Simulation summary

[harmonic transition-state theory on r²SCAN+rVV10//rev-vdW-DF2] the reaction MoOCl4* → MoCl4* + O* on Mo(110) precovered with 5.3 H per nm², 1.12 nm² cell (remark: the same calculation in rev-vdW-DF2 missed its lab check on clean surfaces' barriers; the saddle has no imaginary mode on a rigid slab; may be too fast, as any rise to the separated fragments isn't counted): base-10 logarithm of the reaction probability per incident gas molecule at 300 °C, if not blocked by the layer = 0.0
[harmonic transition-state theory on optB88-vdW//rev-vdW-DF2] reaction Al(C2H5)3* → Al(C2H5)2* + C2H5* on Al-terminated θ-CuAl2(001) precovered with 1.1 dmap per nm², 1.83 nm² cell, dmap: 1-dimethylamino-2-propoxide (remark: the same calculation in rev-vdW-DF2 missed its lab check on clean surfaces' barriers; the saddle has no imaginary mode on a rigid slab; the saddle is mainly another motion than the bond's breaking; may be too fast, as any rise to the separated fragments isn't counted): base-10 logarithm of the reaction probability per incident gas molecule at 300 °C, if not blocked by the layer = 0.0
[harmonic transition-state theory on r²SCAN+rVV10//rev-vdW-DF2] reaction Ru(tmm)(CO)3* → Ru(CH2C(CH)CH2)(CO)3* + H* on Ru(0001) precovered with 3.8 NH per nm², 1.59 nm² cell, tmm: trimethylenemethane (remark: the same calculation in rev-vdW-DF2 missed its lab check on clean surfaces' barriers; may be too fast, as any rise to the separated fragments isn't counted): base-10 logarithm of the reaction probability per incident gas molecule at 300 °C, if not blocked by the layer = 0.0
[harmonic transition-state theory on optB88-vdW//rev-vdW-DF2] the reaction SiH2I2* → SiHI2* + H* on Si-terminated tetragonal MoSi2(112) precovered with 16.9 Si per nm², 1.24 nm² cell (remark: the same calculation in rev-vdW-DF2 missed its lab check on clean surfaces' barriers; the layer has a lower arrangement that the search missed; the surface itself rearranges; counts from the reactant's rearranged layer; a lower path, on which other bonds change too, may exist): log10 of the reactive uptake coefficient per gas-surface collision at T = 300 °C = -0.2
[harmonic transition-state theory on RPBE//rev-vdW-DF2] reaction Ni(CO)4* → Ni(CO)3* + CO* on Al/Ni-terminated NiAl(110) precovered with 4.3 C2H5 per nm², cell cross-section 0.94 nm^2 (remark: the layer rearranges into a higher form than its reference, and a lower one may exist; may be too fast, as any rise to the separated fragments isn't counted): base-10 logarithm of the reaction probability per incident gas molecule at 300 °C, if not blocked by the layer = -32.1
[harmonic transition-state theory on r²SCAN+rVV10//rev-vdW-DF2] *CH3OH → *CH3O + *H on CH2CHCH2*-precovered Rh(111), 3.0 CH2CHCH2* nm⁻², cell cross-section 1.01 nm^2 (remark: the same calculation in rev-vdW-DF2 missed its lab check on clean surfaces' barriers; any barrier to entering the layer is left out; the slab's lower magnetic state isn't used): base-10 logarithm of the reaction probability per incident gas molecule at 300 °C, if not blocked by the layer = -2.5